Computed values

* Ta/o-ZrO<sub>2</sub>/Ta stack in short circuit ((001)-oriented Pca2_1 film, (110)-oriented metal), 8 cation layers thick, bcc Ta strained to match the film, single domain with abrupt interfaces, polarization relative to cubic fluorite: TASK on r2SCAN+rVV10 geometries (remark: the same calculation in HSE06 missed its lab check) electron SBH at the interface on the tail side of the polarization vector 1.27 eV, electron barrier Φ<sub>e</sub> at the interface with positive bound polarization charge 1.54 eV, Schottky barrier for holes Φ<sub>Bp</sub> (P away from the contact) 3.88 eV, hole Schottky barrier height with polarization pointing toward the interface 3.61 eV
* Si-site vacancy near SiO<sub>2</sub> on Si(001), model #3, at a depth of 3.3 Å in the Si from interface 2, site bound to 4 Si, Fermi energy at the Si valence band edge, Si as reference state: HISS (remark: one site in one model; the defect moves or rebonds away from this site; a nearby site is lower; not checked against measurements) formation energy (q = +1) 2.44 eV
* reaction IrCl(CO)3(g) + 1/4 [AlH(CH3)2]2(g) → Ir(s) + 1/2 Al(CH3)Cl2(g) + 3 CO(g) + 1/2 CH4(g): RPBE//rev-vdW-DF2 (remark: this method missed its lab check, putting depositions too far uphill) reaction energy without zero-point or thermal corrections 0.76 eV, Δ<sub>r</sub>G at 200 °C, p<sub>i</sub> = 1 bar for every gas -1.13 eV, Δ<sub>r</sub>G at 300 °C, p<sub>i</sub> = 1 bar for every gas -1.50 eV, Δ<sub>r</sub>G at 400 °C, p<sub>i</sub> = 1 bar for every gas -1.86 eV
* Y substituting for Al paired with O substituting for N at the 180° domain wall on (10-10) in wurtzite AlN, IDB* zigzag inversion boundary, net charge +1 on the defect, crystal coordinates (0.333, 0.667, 0) and (-0.333, 0.333, 0) in the non-polar parent cell, defect density on the wall 1 per 93 Å², wall moving as a whole flat front: r2SCAN+rVV10 (remark: not checked against measurements) domain-wall motion barrier without the defect, for the same wall area 3.109 eV
* a-InGaO (In:Ga = 1:5), Ga atom (neighbours O at 1.83 and 1.85 Å; H at 1.58 Å; nearest metal In at 3.11 Å; 1.58 Å from the defect) at an O vacancy holding one H (charge 0; as H on metal; the missing O was bonded to 3 Ga; nearest metals Ga at 1.8 Å, Ga at 2.1 Å, Ga at 2.3 Å, Ga at 3.2 Å and Ga at 3.3 Å): DFT (r2SCAN) (remark: a learned potential made the glass; it may ionize in a larger cell; this form is never the stable one in HSE06) local s spin magnetization inside the PAW sphere 0.038 electrons, p-projected spin density integrated over the atomic PAW sphere 0.068 electrons, n<sub>d</sub>↑ − n<sub>d</sub>↓ in the atom's PAW sphere 0.011 electrons
* clean rutile TiO<sub>2</sub>(110) surface, reaction Ti(hfac)* + Hhfac(g) → Ti(hfac)2* + H* (on O) at a top Ti atom (originally bonded to 5 O), simulation cell with a 1.15 nm² cross-section parallel to the surface: HSE06-D3(BJ)//r2SCAN+rVV10 (remark: not checked against measurements; a state may be metastable; sensitive to the slab's thickness) reaction energy of the ligand uptake step -0.51 eV
* the reaction Ru(acac)3(g) + 1/2 Si2H6(g) → RuSi(s) + 3 CH3CHO(g) + 3 C2H4(g) + 3 CO(g), acac: acetylacetonate: RPBE//rev-vdW-DF2 (remark: this method missed its lab check, putting depositions too far uphill) reaction energy without zero-point or thermal corrections 2.30 eV, Δ<sub>r</sub>G at 200 °C, p<sub>i</sub> = 1 bar for every gas -4.02 eV, Δ<sub>r</sub>G at 300 °C, p<sub>i</sub> = 1 bar for every gas -5.23 eV, Δ<sub>r</sub>G at 400 °C, p<sub>i</sub> = 1 bar for every gas -6.43 eV
* F on O's site in a stack of amorphous HfO2 and amorphous SiO2 between TiN(001) electrodes with 1.7 more O per nm², 11.0 Å from the electrode's outer plane at interface 1 (with the amorphous HfO2) and 1.2 Å from the boundary between the oxides, in the amorphous HfO2, at a site bonded to 3 Hf, 8.6×10¹³ per cm²: LAK (remark: one site in one model; includes a wider rearrangement of the stack; a lone defect's would differ; not checked against measurements) E^f at E<sub>F</sub> of the metal electrode, vs. F<sub>2</sub> and O<sub>2</sub> molecules 0.96 eV
* HCl adsorbed on bare Co(0001), coverage 1.19 per nm², reacted: split into Cl (on Co) and H (on Co), 1 Cl-H bond opened: rev-vdW-DF2 (remark: the same calculation in r2SCAN+rVV10 missed its lab check; other products may be lower) reactive adsorption energy relative to the gas-phase molecule (negative = exothermic) -2.03 eV
* bare TiN(100) following hydrogen adsorption, 16.8 × 10¹⁴ cm⁻² H added, removal of one surface atom as NH3(g), simulation cell with a 0.71 nm² cross-section parallel to the surface: rev-vdW-DF2//r2SCAN+rVV10 (remark: not checked against measurements; a rebuilt layer, which a real surface needn't reach; an upper bound) E<sub>rem</sub>, lowest value among the sites found, any ligands sourced from the surface 1.39 eV
* reaction (MeCp)* + O* → cyclo[C(CH2)CHCHCHCH]* + OH* on Pt(111): RPBE//rev-vdW-DF2 (remark: the barrier may be too low, as DFT didn't follow the whole path) activation energy relative to the separately adsorbed reactants 0.89 eV
* gaseous V(OMe)4, name: tetramethoxovanadium: r2SCAN-D4//ωB97X-D3(BJ) (remark: not checked against measurements) vertical IE 6.92 eV, IE_ad 6.39 eV, E(neutral) − E(anion) with both at the neutral equilibrium geometry 0.09 eV, electron affinity (adiabatic) 0.81 eV, vertical detachment energy (VDE) of the anion 1.38 eV
* InGaZnO<sub>4</sub> quenched into the amorphous state at 270 K ps⁻¹, O atom (bonded to 1 In, 1 Ga and 1 Zn; 3.59 Å from the defect) at interstitial H (charge +1; as a hydroxyl; nearest metals Ga at 2.3 Å, Zn at 2.5 Å, Zn at 2.7 Å, In at 2.8 Å and In at 3.5 Å): LAK on r2SCAN geometries (remark: such values missed their lab check; a learned potential made the glass; includes a lasting rearrangement of the glass) ¹⁷O quadrupolar coupling constant C_Q 3.80 MHz
* HfO2/SiO2 on Si0.75Ge0.25(001) strained to Si, added P atom (bonded to 1 O at 1.63 Å and 2 Ge at 2.36 Å; 0.3 Å into the Si0.75Ge0.25 from the Si0.75Ge0.25/SiO2 interface at the channel's lower face) at a Si dangling bond (backed by two Ge and one O) with P in place of the Si (charge 0; 0.3 Å into the Si0.75Ge0.25 from the Si0.75Ge0.25/SiO2 interface at the channel's lower face) in a stack: PBEsol ΔSCF on HSE06 geometries (remark: atoms' shifts narrowly missed their lab check; one small model of the interface; the alloy is an ordered stand-in) P 2p3/2 binding energy relative to the Si<sub>0.75</sub>Ge<sub>0.25</sub> VBM, calibrated to one measured peak 130.12 eV
* H-covered Si(001)-2×1, strained by +1.5% in its plane, reaction Ge (second layer) + Si (top layer) → Ge (top layer) + Si (second layer) (direct exchange between the top two layers; the two bonded atoms swap places directly, with no adatom or vacancy to help), cell cross-section 2.44 nm² parallel to the surface: rev-vdW-DF2//r2SCAN+rVV10 (remark: not checked against measurements; a bare dimer is flat rather than buckled in some state; on this stretched face a flat dimer may be lower) E<sub>a</sub> 3.50 eV, reverse activation energy 3.39 eV
* zirconium trialuminide (Al<sub>3</sub>Zr) [Pm-3m, #221], vacancy on the zirconium sublattice (V<sub>Zr</sub>): DFT (PBEsol) (remark: the same calculation in r2SCAN missed its lab check on diffusion in compounds) E<sub>f</sub>,eff (300 °C, stoichiometric composition) 0.77 eV
* lone Ru atom on a substrate-free pristine 1T-PtSe<sub>2</sub> single layer: rev-vdW-DF2 on r2SCAN+rVV10 geometries (remark: not checked against measurements; may not be converged; a trap on the path costs more to leave) cross-layer diffusion barrier starting at the landing site 0.40 eV
* CH<sub>4</sub>* on Al/Ir-terminated IrAl(110): r2SCAN+rVV10//rev-vdW-DF2 (remark: the same calculation in rev-vdW-DF2 missed its lab check on binding energies) harmonic-oscillator adsorption free energy at 10 Pa, 200 °C 0.67 eV, harmonic-oscillator adsorption free energy at 10 Pa, 300 °C 0.82 eV, harmonic-oscillator adsorption free energy at 10 Pa, 400 °C 0.97 eV
* a-InGaO (In:Ga = 2:1), O atom (bonded to 3 In and 1 Ga at 1.96 to 2.27 Å), defect-free quenched configuration #2: DFT (r2SCAN) (remark: such values missed their lab check; a learned potential made the glass) ¹⁷O quadrupolar coupling constant C_Q -2.40 MHz, quadrupole asymmetry parameter η 0.48
* beta-silicon nitride [P6<sub>3</sub>/m, #176], bismuth-on-silicon substitution (Bi<sub>Si</sub>), total magnetization (μB): 0 for q = -1, 1 for q = -2: DD-r2SCAN + one-dimensional multiphonon theory with HSE06 coupling (remark: it has rearranged away from the named sites; other routes probably dominate; such values missed their lab check badly, and real capture can be far faster) σ<sub>n</sub> (direct multiphonon, 300 K, q = -1) 4.9e-21 cm²
* gas-phase formation of Sc(NH<sub>2</sub>NH)Cl<sub>2</sub> and HCl from ScCl<sub>3</sub> and N<sub>2</sub>H<sub>4</sub> by protonolysis: ωB97X-D3(BJ) ΔS‡(298 K, 1 bar) relative to separated reactants on the singlet surface -154.7 J/(mol K), zero-point vibrational energy contribution to the enthalpy of activation from separated reactants along the singlet path -7.8 kJ/mol
* interstitially incorporated Cu in amorphous GeS<sub>2</sub>, defect charge +1, E<sub>F</sub> at mid-gap, mean over cells (lowest-energy site in each): r2SCAN+rVV10 on r2SCAN geometries (remark: not checked against measurements; a learned potential made the glass; the guest binds to a flaw of the glass in some cells) E<sub>sol</sub> (ref. bulk Cu) 0.18 eV, E<sub>sol</sub> (ref. free Cu atom) -3.95 eV
* a-HfO<sub>2</sub> slab with 6.7 surface OH per nm², reaction [C2H5O]* + HfI4 → I* + [C2H5O]HfI3 at a full inhibitor layer of ethanol (bound by EtOH + OH* → C2H5O* + H2O; 5.9 per nm²), less one molecule per cell,, cell footprint 1.19 nm²: optB88-vdW//r2SCAN+rVV10 (remark: not checked against measurements; in the adsorbed product the ligand only bridges to the surface; one patch of a glass that a learned potential made) reaction energy with the products still adsorbed, referenced to the separated reactants -1.45 eV
* gas-phase reaction Ga(CH2tBu)Cl2 → GaCl2 + CH2tBu: r2SCAN-D4//PBE0-D3(BJ) (remark: not checked against measurements) bond dissociation enthalpy at 298 K 281.8 kJ/mol
* 8-formula-unit perovskite BaTiO<sub>3</sub> cell containing 1 Al and 1 Ta in place of Ti atoms, energetically most favorable arrangement found, stress-free monoclinic cell (Cm): r2SCAN+rVV10 (remark: not checked against measurements) average Al–ligand bond length 2.000 Å, shortest Al bond length 1.987 Å, ECoN(Al) 6, maximum Al displacement from the ideal position 0.04 Å, maximum O displacement from the ideal position 0.05 Å
* free-standing (010) slab of antipolar orthorhombic (Pbca) Hf<sub>0.5</sub>Zr<sub>0.5</sub>O<sub>2</sub> with 8 cation layers, indexing cell: 10.0 × 5.2 × 5.1 Å, cation order: alternating Hf/Zr planes, adsorbates: none: r2SCAN+rVV10 (remark: the same calculation in HSE06 missed its lab check; the k-mesh can miss a band edge) IP (bulk VBM, higher-vacuum-level side) 9.15 eV, IE from the bulk valence band edge (lower-E<sub>vac</sub> face) 8.18 eV
* Cl at the fcc Cu Σ9 (114)[1-10] symmetric tilt GB, A = 1.08 nm² per solute: DFT (r2SCAN) (remark: not checked against measurements) surface segregation energy from a substitutional site in bulk Cu, solute at its most stable site on either fracture surface (negative if bound) -4.02 eV
* the reaction Ru(EtCp)(dmpd)* + O* → Ru(cyclo[C(CHCH3)CHCHCHCH])(dmpd)* + OH* on Ru(0001), dmpd: 2,4-dimethylpentadienyl: optB88-vdW//rev-vdW-DF2 (remark: this method puts whole depositions too far uphill; an adsorbed state has a lower form, perhaps behind a barrier) energy of reaction with all species adsorbed separately -1.78 eV
* wz-ZnO with a cation-site Mg concentration of 50%, fully relaxed, one Zn<sub>24</sub>Mg<sub>24</sub>O<sub>48</sub> SQS, uniform switching through the layered hexagonal (P6_3/mmc) structure: DFT (PBEsol) (remark: not checked against measurements) energy barrier for polarization reversal 35.4 meV per formula unit, E<sub>reversed</sub> − E<sub>initial</sub> (dopants fixed in place) 0.0 meV per formula unit
* wz-Al<sub>0.75</sub>Sc<sub>0.25</sub>N with a cation-site Y concentration of 4.17%, 0 GPa, Al<sub>34</sub>Sc<sub>12</sub>Y<sub>2</sub>N<sub>48</sub> quasirandom supercell, single configuration, one polar domain: r2SCAN+rVV10 (remark: not checked against measurements) piezoelectric coefficient e<sub>33</sub> 2.24 C/m2, piezoelectric coefficient e<sub>31</sub> -0.72 C/m2, piezoelectric coefficient e<sub>15</sub> -0.30 C/m2, e31,f piezoelectric coefficient of a substrate-clamped film -1.92 C/m2
* Sn<sub>3</sub>PtBa [I4mm, #107], r2SCAN-relaxed structure: DFT (PBEsol) ρ₀λ product along a (constant mean free path approximation) 19.2 ×10⁻¹⁶ Ω m², (ρ₀λ)_c, constant mean free path 26.2 ×10⁻¹⁶ Ω m², ρ·λ (constant-MFP model, with ρ taken as 3/Tr σ) 21.1 ×10⁻¹⁶ Ω m²
* the aqueous cleavage of the Hf-O bond of Hf(OH)2F-OHf(OH)3 (a cluster model of HfO2) by water, 3 further explicit waters, in pure water, hydrolysis: ωB97M-V/SMD//B3LYP-D4 (remark: this method missed its lab check; the metal has fewer neighbors than in many solids, so may react far more easily than its film; the metal may hold too few waters; ωB97M-V's barriers on metals are below measured ones; forms with a further bridge, which can be much lower, were left out) Gibbs free energy barrier at 25 °C (largest rise from the reactants or any preceding minimum) 59.4 kJ/mol, base-10 logarithm of the per-bond Eyring rate (s⁻¹) in neat water at 25 °C 2.4